Simulation summary

DFT-r2SCAN run on CoPdSi (F4̄3m) (remark: without LO-TO splitting) finished: ω_max(Γ) = 376 cm^-1
DFT-PBEsol run on Sc₄PdAg₃ (P4/mmm) (remark: without LO-TO splitting) finished: ω_max(Γ) = 240 cm^-1